[HSEsol] hexagonal Sn2GaLa6 (P-62m, hexagonal): calculated band gap = 0.0 eV
[LDA] YZrN2 (R-3m), (10-10) surface, 9.5 Å film (remark: doubtful: it includes the strain energy of another functional's geometry): surface energy = 3.1 J/m²
[TM] tetragonal PtCs4O4(1 0 0) surface (I4/m, tetragonal), film 8.5 angstroms in thickness (remark: doubtful: the gap is so narrow that the bands may be crossed or inverted): calculated band gap = 0.1 eV
[r2SCAN] rhombohedral Pt3Y8PSe4 (R-3m, rhombohedral): lattice constant a = 8.047 Å, lattice constant c = 20.81 Å
[LAK] tetragonal Ag4K3CsF12 (P422, tetragonal) (remark: doubtful: it includes the strain energy of another functional's geometry): energy of mixing from CsAgF3 and KAgF3 in the I4/mcm structure = 0.840 meV/atom
[vdW-DF2] tetragonal CoFeBaP2 (I-4m2, tetragonal), neutral vacancy on the cobalt sublattice (V_Co), simulation box of 25 atoms: density of states within about 0.4 eV of the Fermi level = 0.680 states/eV per atom
[HSE06] monoclinic In3Se2S2(0 1 0) surface (C2/m, monoclinic), film 9.6 angstroms in thickness: density of states within about 0.2 eV of the Fermi level = 0.095 states/eV per atom
[r2SCAN] rhombohedral MnCoLa2O6(11-20) surface, film 10.9 angstroms in thickness: net moment = 0.6 μB per atom
[r²SCAN+D3(BJ)] triclinic Ca3Sr7(0 0 1) surface (P-1, triclinic), film 10.2 angstroms in thickness: work function = 2.7 eV
[r²SCAN+D3(BJ)] R-Nb2O5 (C2/m), (010) surface, 7.6 Å film (remark: doubtful: it includes the strain energy of another functional's geometry): surface energy = 0.9 J/m²
[r2SCAN] triclinic Hg3Cd5Se6Te2 (P1, triclinic): lattice constant a = 4.433 Å, lattice constant b = 9.855 Å, lattice constant c = 11.71 Å
[r2SCAN] hexagonal Ti3Zr3SiAs2 (P-62m, hexagonal): volume = 18 Å³ per atom
[r²SCAN+rVV10] triclinic Mo4W4SeSTe14 (P1, triclinic): mean distance from S to its 3 nearest neighbours = 2.431 Å
[r2SCAN] ScLa2, thin (110)-oriented layer, ≈10 Å thick, La → Ag substitution at the outermost La sites: calculated band gap = 0.0 eV
[vdW-DF-C09] monoclinic TiAl2PbO6 (C2/c, monoclinic): calculated band gap = 3.5 eV
[r2SCAN] tetragonal SnGa2Pt7(1 0 0) surface (I4/mmm, tetragonal), film 6.1 angstroms in thickness: surface energy = 1.6 J/m²
[rVV10] trigonal GaInSeTe (P3m1, trigonal) (remark: doubtful: it relaxed to a cell whose proportions differ from the given one's by over 8%): energy of formation = -0.4 eV per atom
[HSE06] trigonal PbCoIrO6 (P312, trigonal), neutral native oxygen interstitial (O_i), vs. pure elements, 27 atoms/cell (remark: doubtful: it includes the strain energy of another functional's geometry): defect formation energy = 0.5 eV
[vdW-DF-cx] tetragonal Rh2HfY2(1 0 0) surface (P4/mbm, tetragonal), film 13.9 angstroms in thickness (remark: doubtful: it includes the strain energy of another functional's geometry): surface energy = 2.1 J/m²
[r²SCAN+SOC] monoclinic Zn6Ir3Mg2 (C2/m, monoclinic), neutral vacancy on the iridium sublattice (V_Ir) (next to 2 Mg and 10 Zn), simulation box of 33 atoms: density of states within about 0.4 eV of the Fermi level = 0.379 states/eV per atom
[HISS] Hf3ZrC2N2 (R3m), (11-20) surface, 6.5 Å film: density of states within about 0.2 eV of the Fermi level = 0.379 states/eV per atom
[r2SCAN] rhombohedral Ga5Mg (R32, rhombohedral), neutral vacancy on the magnesium sublattice (V_Mg), 24-atom simulation cell, Ga-rich chemical potentials: defect formation energy = 0.9 eV
[PET-OMat-S (machine-learned potential)] triclinic Bi2Ni4Sb2As3P (P1, triclinic): bulk modulus = 95 GPa
[r2SCAN] monoclinic Sn3Pb4Se2Te5 (Cm, monoclinic) (remark: doubtful: the cell may not be fully relaxed): lattice constant a = 7.789 Å, lattice constant c = 25.85 Å